Simulation summary

| formula | space group | system | theory | remark | result |
|---|---|---|---|---|---|
| AlCr2VO6 | R3 | - | r²SCAN+U | without LO-TO splitting | top zone-centre optical mode 701 cm⁻¹ |
| epsilon-oxovanadium(V) phosphate | Cc, No. 9 | - | r²SCAN | signs depend on the cell's orientation | piezoelectric charge constant (d<sub>11</sub>) 3.8 pC/N; piezoelectric charge constant (d<sub>12</sub>) -3.5 pC/N; piezoelectric charge constant (d<sub>13</sub>) 4.4 pC/N; piezoelectric charge constant (d<sub>15</sub>) 11.8 pC/N; piezoelectric charge constant (d<sub>24</sub>) 1.7 pC/N; piezoelectric charge constant (d<sub>26</sub>) 0.3 pC/N |
| Ba(N<sub>3</sub>)Cl | P2<sub>1</sub>/m, No. 11 | n-type conduction | r²SCAN + SOC | - | thermoelectric power at 300 K and a carrier density of 1e+18 cm⁻³ -509 uV/K; thermoelectric power at 300 K and a carrier density of 1e+19 cm⁻³ -313 uV/K; thermoelectric power at 300 K and a carrier density of 1e+20 cm⁻³ -136 uV/K; thermoelectric power at 300 K and a carrier density of 1e+21 cm⁻³ -30 uV/K |
| chromium antimony trisulfide | Pnma, No. 62 | at a temperature of 300 K | r²SCAN+rVV10 | - | upper cut-off frequency enclosing 50% of the integrated spectral thermal conductivity κ(ω) 70 cm⁻¹; upper cut-off frequency enclosing 90% of the integrated spectral thermal conductivity κ(ω) 176 cm⁻¹ |
| trigonal cesium iron molybdenum oxide CsFeMo₂O₈ | P-3 | - | HSE | - | ε<sub>inf</sub> 3.20; refractive index n 1.79; birefringence 0.096; R (below E<sub>g</sub>) 0.080; clamped-ion polarisability 22.3 Å³ per formula unit |
| gamma-calcium orthosilicate | Pnma, No. 62 | at a temperature of 600 K | r²SCAN | - | phonon thermal conductivity (κ<sub>ph</sub>) 3.9 W/(m K); κ<sub>lat</sub> without phonon-isotope scattering 3.9 W/(m K); polycrystalline lattice thermal conductivity (100 nm grain size) 3.2 W/(m K); lattice thermal diffusivity 1.4 mm²/s; volumetric heat capacity at constant volume 2.72 MJ/(m³ K); heat-capacity-weighted relative anharmonic linewidth (% of phonon frequency) 3.2 |
| Co<sub>3</sub>Ni | P6<sub>3</sub>/mmc, No. 194 | - | r²SCAN | - | Co-projected ⟨ω<sub>ph</sub>⟩ 217 cm⁻¹; Ni-projected ⟨ω<sub>ph</sub>⟩ 215 cm⁻¹ |
| Rb<sub>2</sub>PtS<sub>2</sub> | Immm, No. 71 | at a temperature of 600 K | r²SCAN+rVV10 | - | median velocity of phonons carrying heat along the worst-conducting direction 1.4 km/s; median relaxation time of heat-carrying phonons along the lowest-κ direction 7.0 ps |
| AgMg2InSe4 | Cm | - | r²SCAN+rVV10 and r²SCAN | signs depend on the cell's orientation | piezoelectric constant e<sub>11</sub> 0.28 C m⁻²; piezoelectric constant e<sub>12</sub> -0.09 C m⁻²; piezoelectric constant e<sub>13</sub> 0.08 C m⁻²; piezoelectric constant e<sub>15</sub> 0.30 C m⁻²; piezoelectric constant e<sub>24</sub> -0.06 C m⁻²; piezoelectric constant e<sub>26</sub> -0.10 C m⁻² |
| hexagonal GeSb4Te7 | P-3m1 | Sb 3d core level, reference: antimony, in space group 166 | r²SCAN | - | binding energy with respect to the top of the valence band 528.77 eV; binding energy shift ΔE<sub>B</sub> 0.57 eV; initial-state contribution to the core-level shift 0.36 eV; final-state contribution to the core-level shift 0.21 eV |
| Mg<sub>2</sub>Sn<sub>2</sub>As<sub>3</sub>P | C2, No. 5 | holes in the valence band | r²SCAN + SOC | - | thermoelectric power at 300 K and a carrier density of 1e+18 cm⁻³ 447 uV/K; thermoelectric power at 300 K and a carrier density of 1e+19 cm⁻³ 264 uV/K; thermoelectric power at 300 K and a carrier density of 1e+20 cm⁻³ 132 uV/K; thermoelectric power at 300 K and a carrier density of 1e+21 cm⁻³ 54 uV/K |
| In<sub>2</sub>(CN<sub>2</sub>)<sub>3</sub> | R-3c, No. 167 | n-type conduction | HSE06 + SOC | - | thermoelectric power at 900 K and a carrier density of 1e+18 cm⁻³ -623 uV/K; thermoelectric power at 900 K and a carrier density of 1e+19 cm⁻³ -425 uV/K; thermoelectric power at 900 K and a carrier density of 1e+20 cm⁻³ -233 uV/K; thermoelectric power at 900 K and a carrier density of 1e+21 cm⁻³ -81 uV/K |